First-principles data

DFT-r2SCAN run on orthorhombic ThRh₃Au₂ [No. 65] finished: formation energy = -0.44 eV/atom